Calculated properties

When a (100)-oriented slab of ScCoC₂ (ca. 12 Å thick) is calculated with HSE06, the work function is 3.76 eV. We ran PBEsol on the (100) face of TbIrSi₃ (I4mm, no. 107) (d_slab = 8.3 Å) and found that its work function is 4.28 eV. We ran PBEsol on a (110)-oriented slab of YScPd₂ (thickness ≈ 7 Å, Cu substituted for the outermost Pd) and found that its work function is 3.25 eV. We ran PBEsol on the (100) face of HfFeP (Pnma, no. 62) (d_slab = 15.5 Å) and found that its work function is 4.82 eV. When the (010) face of Pt₂B (Fddd, no. 70) (d_slab = 8.6 Å) is calculated with PBEsol, the work function is 5.44 eV. We ran vdW-DF-cx on a (010)-oriented slab of Ir₂Pt (thickness ≈ 12 Å, Cu substituted for the outermost Ir) and found that its work function is 5.20 eV. When the (101̄0) face of BaPd₂Ga (R3̄m, no. 166) (d_slab = 7.6 Å) is calculated with r2SCAN, the work function is 3.13 eV. We ran PBEsol on the (001) face of WHg₂TlF₆ (Immm, no. 71) (d_slab = 9.7 Å) and found that its work function is 3.93 eV. We ran PBEsol on the (11-20) surface of SrCu3 (P63/mmc) (10.4 Å film) and found that its work function is 3.40 eV. When the (110) face of HfZr₂CN₂ (I4/mmm, no. 139) (d_slab = 6.9 Å) is calculated with PBEsol, the work function is 2.71 eV. When a (001)-oriented slab of La₃Y₂Au₃ (~11 Å thick, indexed on the ordered crystal's axes, outermost Y replaced by Gd) is calculated with HSE06, the work function is 2.80 eV. When Ag_Sn in a sheet of SnSe (1 out of 18) is calculated with PBEsol, the work function is 4.40 eV. When the (100) face of FrNa₂Bi (Pmmn, no. 59) (d_slab = 8.2 Å) is calculated with PBEsol (remark: doubtful), the work function is 3.06 eV. We ran LDA on a (110) film of RhZn (about 10 Å thick) and found that its work function is 5.21 eV. We ran PBEsol on the (101̄0) face of CoPt₅ (P6̄2m, no. 189) (d_slab = 4.1 Å) and found that its work function is 5.32 eV. We ran PBEsol on the (110) face of TiCo₈ (I4/mmm, no. 139) (d_slab = 10.5 Å) and found that its work function is 4.68 eV. When a (001)-oriented slab of Ag₄Cu (~11 Å thick ({103} of the parent tetragonal lattice), outermost Ag replaced by Au) is calculated with BEEF-vdW, the work function is 5.03 eV. We ran LDA on the (100) face of Sc₃SeS₂ (Immm, no. 71) (d_slab = 7.4 Å) and found that its work function is 3.22 eV. When a (110)-oriented slab of Au₂AgZn (thickness ≈ 10 Å, Cd substituted for the outermost Ag) is calculated with HSE06, the work function is 4.38 eV. When the (100) face of V₅GaAl₂ (I4/mmm, no. 139) (d_slab = 3.7 Å) is calculated with HISS, the work function is 4.30 eV. We ran TM on the (110) face of AuAg₅ (P4/mmm, no. 123) (d_slab = 4.1 Å) (remark: doubtful) and found that its work function is 4.57 eV. We ran vdW-DF-cx on the (110) face of La₄AgAl (P4/mmm, no. 123) (d_slab = 10.9 Å) and found that its work function is 2.54 eV. We ran HSEsol on the (100) face of LaAg₂Al₂ (P4/nmm, no. 129) (d_slab = 6.6 Å) and found that its work function is 3.55 eV. When the (110) face of Ti₂TaNb₈ (C2/m, no. 12) (d_slab = 8.6 Å) is calculated with r2SCAN, the work function is 3.75 eV.